SbAlO3 (R3m) was studied in PBEsol, where its computed bandgap energy equals 2.95 eV.